Computed values

Crystal  Symmetry  Case  Theory  Remark  Result
a-InGaZnO (In:Ga:Zn = 2:1:1)  -  In atom (bonded to 5 O; to 6 O without the defect; 2.20 Å from the defect) at an O vacancy (charge 0; the missing O was bonded to 2 In and 2 Zn; nearest metals Zn at 1.6 Å, In at 1.9 Å, In at 2.2 Å, Zn at 2.4 Å and In at 3.5 Å)  HSE06 on r²SCAN geometries  such values missed their lab check, which had only other elements; a learned potential made the glass  nuclear quadrupole interaction constant C_Q(¹¹⁵In) -131 MHz
R-type H-MoTe₂ homobilayer undergoing interlayer translation from AbA BcB to AbA CaC registry  -  stacking written from the bottom layer up, anion sites capitalized  LDA  not checked against measurements  shear domain-wall energy per unit length in the FK model 1.053 eV/nm; FK-model line energy of a tensile stacking boundary 1.674 eV/nm; FK-model width of a tensile domain boundary 4.87 nm
BCl3 adsorbed on bare Al(111)  -  coverage 0.91 per nm², intact  r²SCAN+rVV10  some Bader basins are ill defined  adsorbate net charge from Bader analysis -1.45 e
the gas-phase ion-pair formation e⁻ + GaBr3(thf) → GaBr3⁻ + THF⁺ + e⁻  -  thf: tetrahydrofuran  r²SCAN-D4//ωB97X-D3(BJ)  not checked against measurements  minimum energy thermochemically required for the reaction at 0 K 7.92 eV
Al-site Mn at the [001] symmetric tilt Σ5 (310) boundary in the L1₂ intermetallic Al₃Sc  -  Γ = 1/1.06 atoms/nm²  RPBE  not checked against measurements  change in Griffith work of interfacial separation per solute atom (Rice-Wang, negative if embrittling), solute at the energetically preferred site on either fracture surface 0.74 eV
InAl7N8  Cm  Ga on In's site, an ordered alloy  r²SCAN  -  QTAIM charge of the Ga atom with the defect in the 0 charge state 1.66 e
polar orthorhombic Hf₀.₅Zr₀.₅O₂ doped with 6.25% Y (cation-site basis) with both compensating (1.56%) and uncompensated (1.56%) vacancies on the O sites  -  fully relaxed at zero stress, one Hf₁₅Zr₁₅Y₂O₆₂ special quasirandom structure, uniform switching path that exchanges the polar and spacer layers  GGA-PBEsol  not checked against measurements; an electronic state is unsure  ferroelectric switching barrier 42.3 meV per formula unit; E_reversed − E_initial (dopants fixed in place) 14.7 meV per formula unit; Psp (half the switching charge along c) 46.1 μC cm⁻²
cubic HfO₂ (111) slab model (space group P4̄3m, 5 cation layers, no substrate)  -  at +3% biaxial strain, bare, held to its symmetry  r²SCAN+rVV10  this method missed its lab check; keeps its phase only while its symmetry is held  expansion (+) or contraction (−) of the 1–2 cation layer spacing relative to bulk (numbering starts at the face the polarization points toward) -1.4 %; expansion (+) or contraction (−) of the 2–3 cation layer spacing relative to bulk (numbering starts at the face the polarization points toward) 0.1 %; expansion (+) or contraction (−) of the 3–4 cation layer spacing relative to bulk (numbering starts at the face the polarization points toward) 0.0 %; expansion (+) or contraction (−) of the 4–5 cation layer spacing relative to bulk (numbering starts at the face the polarization points toward) -1.5 %
initially pristine wurtzite-phase ZnO (101̄0) after 1 O → 2 F exchange at 4.5 O per nm²  -  1.34 nm² surface cell  HSE06//r²SCAN+rVV10  -  highest occupied state of the slab relative to the vacuum level -8.10 eV; conduction band edge position of the slab vs. vacuum -5.45 eV
one He atom on free-standing monolayer h-BN with a ten-atom hole (two fused rings) whose 8 rim atoms each carry one H  -  the relaxed defect's two sides differ, and one is called the upper, in its physisorption well on the upper side  HSE06-D3(BJ) on r²SCAN+rVV10 geometries  -  computed electronic bandgap at the Gamma point (periodic sheet, 94 atoms) 5.62 eV
Br in place of one Cu atom 3.6 Å below the Cu(100) surface  -  -  BEEF-vdW on rescaled rev-vdW-DF2 geometries  the same calculation in rev-vdW-DF2 missed its lab check on pure metals  Br-for-Cu substitutional energy with μ(Br) = E(HBr, gas) − ½E(H₂, gas) and μ(Cu) = E(solid Cu) per atom 2.25 eV; solute segregation energy (zero at the corresponding site 5.4 Å deep, negative where this site is more stable) 0.09 eV
a-InGaZnO (In:Ga:Zn = 3:1:1)  -  O atom (of a hydroxyl; neighbours In at 2.12 Å (which has 5 O), In at 2.31 Å (6 O); H at 0.979 Å; 0.98 Å from the defect) at interstitial H (charge +1; as a hydroxyl; nearest metals In at 2.5 Å, Ga at 2.6 Å, In at 2.7 Å, In at 2.7 Å and In at 2.8 Å), broadened by 1 eV, energy scale aligned to the experimental peak of ZnO  r²SCAN with half a core hole  such values missed their lab check; a learned potential made the glass  O K-edge onset energy (σ = 0.25 Mb) 532.75 eV; center of gravity of the O K-edge absorption from 528 to 548 eV 539.50 eV; O K-edge NEXAFS peak position (1st of 2) 534.3 eV; absorption peak position E_peak at the O K edge (peak 2 of 2) 539.4 eV